Calculated properties

According to DFT-LDA, PtCu2 (space group Fm-3m) has a density of states within about 0.2 eV of the Fermi energy of 0.391 states/eV per atom and a mean carrier speed at the Fermi energy of 3.477 10⁵ m/s.
According to PET-OMat-S (machine-learned potential), NbIr4 (space group I4/m) has a bulk modulus B0 of 291 GPa.
According to HSE, Cd5S3Se2 (space group I-4m2) (+2% uniaxial strain along [001]) (remark: without LO-TO splitting) has a maximum zone-center phonon frequency (no LO-TO splitting) of 285 cm^-1.
At the MACE-MPA-0 (machine-learned potential) level, the yttrium platinum arsenide YPt5As (space group P4/mmm, tetragonal) shows a ΔEf of -0.71 eV per atom.